Computed values

At the LDA level, the Pb$_{3}$Sn$_{2}$S$_{2}$Te$_{3}$ (010) surface (Cm, no. 8) (6.5 Å film) shows an electron affinity of 4.3 eV.
At the optB88-vdW level, the LaIr$_{2}$Al$_{2}$ (100) surface (P4/nmm, no. 129) (6.4 Å film) shows a work function Φ of 4.2 eV.
According to LDA, Sc$_{2}$CF$_{2}$ (P$\bar{3}$m1, no. 164) (remark: doubtful) has an orientationally averaged effective hole mass (harmonic average) of 1.068 mₑ.
At the r2SCAN+SOC level, a Ni$_{\mathrm{Co}}$ center (6-fold site) in Hf$_{4}$Co$_{7}$Ge$_{6}$ (Im$\bar{3}$m, no. 229) (14.3% Ni) shows a density of electronic states g(E) within roughly 0.4 eV on either side of the Fermi level of 0.545 states/eV per atom.